First-principles data

r2SCAN+rVV10 predicts that Bi5Nb3O15 in Pnc2 has a cell volume per atom of 14.1 Å^3/atom.